Computed values

r2SCAN gives BaCoGa3 (space group Pm-3m) a g(EF) of 0.22 per eV per atom.
r2SCAN predicts that Rb2Ta3S6 (space group Cmc2_1) has a g(EF) of 0.29 per eV per atom.
r2SCAN predicts that MgGa2Al (space group Pnma) has a g(EF) of 0.30 per eV per atom.
r2SCAN gives Zr6C3O2 (space group C2/m) a g(EF) of 0.27 per eV per atom.
r2SCAN predicts that Pd3ZnSb8 (space group R-3) has a g(EF) of 0.48 per eV per atom.
r2SCAN+rVV10 predicts that GeIrS3 (space group P2_1/m) has a g(EF) of 0.25 per eV per atom.
r2SCAN gives MgNb4Se8 (space group C2/m) a g(EF) of 0.040 per eV per atom.
r2SCAN gives Sc6MnNi5 (space group Pmma) a g(EF) of 0.64 per eV per atom.
r2SCAN gives SrNi6Sn6 (space group Immm) a g(EF) of 0.59 per eV per atom.
r2SCAN predicts that Zr6VRh5 (space group Immm) has a g(EF) of 0.80 per eV per atom.
r2SCAN gives SrCaZnIn (space group F-43m) a g(EF) of 0.58 per eV per atom.
r2SCAN gives Sc2PO (space group R-3m) a g(EF) of 0.35 per eV per atom.